Computed values

* monoclinic hafnia, (Ba_Hf + Li_i) complex, charge 0, spin 1/2, about C1 symmetry, nucleus: Hf with 7 O at 2.00 to 2.35 Å, 2.13 Å from the atom with the most spin: r2SCAN on HSE06 geometries (remark: this charge is never the stable one; the isotropic part lacks core polarization) Hf-177 isotropic HFCC -14.2 MHz, ¹⁷⁷Hf dipolar HFC A_dip (A∥ = A_iso + 2A_dip) 0.49 MHz
* ordered Hf0.5Zr0.5O2 in Pc, #7, (Al_Zr + Ga_Hf) complex, polar orthorhombic phase, Hf and Zr in alternate (001) planes, charge -1, spin 1/2, about C1 symmetry, nucleus: Hf with 7 O at 2.02 to 2.27 Å, 3.23 Å from the atom with the most spin: DD-PBE0 on HSE06 geometries (remark: this charge is never the stable one; the isotropic part lacks core polarization) Hf-177 isotropic HFCC -1.57 MHz, ¹⁷⁷Hf dipolar HFC A_dip (A∥ = A_iso + 2A_dip) -0.03 MHz